Calculated properties

SnGe3C2 [P3m1], (11-20) surface, 3.6 Å film / GGA-PBEsol / surface energy 0.85 J/m2
CuRh3 [I4/mmm], (100) surface plane, 5.6 Å film / r²SCAN / surface energy 2.34 J/m2